DFT results

We ran r2SCAN+rVV10 on the (100) surface of CsGe2Cl5 (Pmn21) and found that its surface energy per unit area is 0.1 J/m^2.